First-principles data

DFT-r2SCAN predicts that Tl2Pt(CN)4 (P2_1/c, monoclinic) has a distance to the next valence band of 0.00 eV.

r²SCAN+U gives CuMgGe2O6 (C2/c) a mean spins with what they induce (Cu) of 1 μB.

DFT-r2SCAN predicts that SrRh6Sb3As (P-6m2, hexagonal) has a plasma frequency of 3.16 eV, a rms Fermi velocity of 3.52 ×10⁵ m/s, a resistivity times mean free path of 19.0 ×10⁻¹⁶ Ω m², a lowest plasma frequency of 3.07 eV, a highest plasma frequency of 3.20 eV and a resistivity times mean free path along best axis of 18.8 ×10⁻¹⁶ Ω m².

DFT-r2SCAN predicts that Ba3Pd7Au2 (R-3m, rhombohedral) has a plasma frequency of 1.67 eV, a rms Fermi velocity of 3.11 ×10⁵ m/s, a resistivity times mean free path of 60.7 ×10⁻¹⁶ Ω m², a lowest plasma frequency of 1.64 eV, a highest plasma frequency of 1.71 eV and a resistivity times mean free path along best axis of 60.1 ×10⁻¹⁶ Ω m².